When surface-bound Rh(c-C(CHCH3)CHCHCHCH) on Rh (111) is calculated with rev-vdW-DF2, the shortest Rh-Rh bond length at the adsorbate/surface interface is 2.47 angstrom, the shortest interfacial C–Rh bond, adsorbate C to surface Rh is 2.11 angstrom, the longest Rh–C bond in the adsorbed species is 2.35 angstrom, the Rh-H bond length of the adsorbed species is 1.91 angstrom, the C-H bond length of the adsorbed species is 1.17 angstrom and the r_max(C–C), adsorbate-internal bonds is 1.51 angstrom.